Sn(100)/CdTe(110) stack / r²SCAN+rVV10 with HSE06 band edges (remark: this method failed a lab check: a barrier's change between two metals on one substrate) / φBn 0.39 eV / φBp 0.90 eV [measured: the interface of Sn with CdTe: conduction band offset = 0.26 eV (in size, (111) face, alpha-Sn on CdTe(111), photoemission), valence band offset = 1 eV (Sn's edge is the higher, Sn is the alpha phase)]
Ta2O5(111)–TiAl(101) interface / r²SCAN+rVV10 with HSE06 band edges / φBn 0.53 eV